Computed values

beta-Ga2O3 (C2/m), C on O's site next to interstitial H, on the O site with 3 Ga neighbours at a mean 1.91 Å, net spin 0 μB at charge +3 and 1 μB at charge +2, in a metastable form at charge +3 by HISS (remark: it has rearranged away from the named sites; one charge is never the lowest (negative U)) -> mass-weighted displacement ΔQ between charge states +3 and +2 3.55 amu^½ Å, max. atomic displacement, +3/+2 0.33 Å
amorphous In-Ga oxide (In:Ga = 1:2), Ga atom (neighbours O at 1.85, 1.85 and 1.89 Å; H at 1.55 Å; nearest metal Ga at 3.00 Å; 1.55 Å from the defect) at interstitial H (charge -1; as H on metal; nearest metals Ga at 1.5 Å, In at 2.7 Å, Ga at 2.8 Å, Ga at 3.5 Å and Ga at 3.6 Å) by HSE06 ΔSCF on r2SCAN geometries (remark: not checked against measurements; a learned potential made the glass; usually not the lowest form at this charge; includes a lasting rearrangement of the glass; without the cell's charged background, about 0.2 eV higher per unit of positive charge) -> Ga 2p core-level shift (CLS) from the mean Ga binding energy in the pristine film -0.48 eV
Cl-substitutional P in freestanding ML BiOCl by DFT-HSE06 (remark: such values missed their lab check) -> trap level Et − Ev (+2/-2) 2.54 eV, trap depth Ec − Et (+2/-2) 1.23 eV, vacuum-referenced (+2/-2) charge transition level -5.64 eV
Si(110) with one Si-H bond per outermost atom, of which 0.8 per nm² are converted to Si-F, recoil ejection of SiF from the surface, T = 0 K, supercell area 1.25 nm², one trajectory following a 10.1 eV outward normal recoil of the whole SiF species, with its Si atom 1.31 Å deeper than the topmost atom and 3 Si–Si bonds to the surface by r2SCAN molecular dynamics -> upward displacement of the SiF after 8.34 fs 0.53 Å, upward displacement of the SiF after 17.1 fs 1.03 Å, upward displacement of the SiF after 27.6 fs 1.56 Å, upward displacement of the SiF after 39.6 fs 2.05 Å, upward displacement of the SiF after 53.1 fs 2.51 Å, upward displacement of the SiF after 71.1 fs 3.02 Å
ZrSiO4 (I41/amd), interstitial H next to interstitial H, charge -1, spin 1/2, about C1 symmetry, nucleus: Si with 4 O at 1.61 to 1.64 Å, 3.69 Å from the atom with the most spin by DFT-HSE06 (remark: this charge is never the stable one; the isotropic part lacks core polarization) -> isotropic hyperfine constant a(²⁹Si) -2.32 MHz, b(²⁹Si) (A∥ = a + 2b) -0.62 MHz
HfZrO4 (Pc), Al on Zr's site next to a vacancy of O, polar orthorhombic phase, Hf and Zr in alternate (001) planes, charge 0, spin 1/2, on the O site with 2 Hf and 2 Zr at a mean 2.19 Å, about C1 symmetry, nucleus: O with 2 Hf at 2.06 to 2.07 Å and 1 Zr at 2.17 Å, 5.12 Å from the atom with the most spin by DFT-HSE06 -> ¹⁷O HFC principal value Aii (lowest in magnitude) -6.25 MHz, ¹⁷O A-tensor eigenvalue of intermediate magnitude -6.31 MHz, principal component of A(¹⁷O) with the largest absolute value -11.6 MHz, core-polarisation term of the isotropic ¹⁷O HFCC 1.23 MHz
the aqueous cleavage of the Ti-O bond of TiF3-OSi(OH)3 (a cluster model of a silicate of Ti) by OH⁻, 3 further explicit waters, etchant at 1 mol/L, hydrolysis by ωB97M-V/SMD//B3LYP-D4 (remark: this method missed its lab check; the metal has fewer neighbors than in many solids, so may react far more easily than its film; the metal may hold too few waters; ωB97M-V's barriers on metals are below measured ones; forms with a further bridge, which can be much lower, were left out) -> activation free energy at 25 °C (largest rise from the reactants or any earlier minimum) 24.7 kJ/mol, log₁₀(k_TST/s⁻¹) per bond (25 °C, [etchant] = 1 M) 8.5
bixbyite In2O3 (#206), Tc substitutional on In (TcIn), charge +3, spin 1/2, on the In site with 6 O at a mean 2.19 Å, about C2 symmetry, nucleus: In with 6 O at 2.10 to 2.39 Å, 3.92 Å from the atom with the most spin, mean of 2 alike by DFT-HSE06 (remark: the isotropic part lacks core polarization) -> smallest-magnitude principal value of the ¹¹⁵In hyperfine tensor 10.2 MHz, intermediate-magnitude principal value of the ¹¹⁵In hyperfine tensor 10.3 MHz, largest-magnitude principal value of the ¹¹⁵In hyperfine tensor 12.3 MHz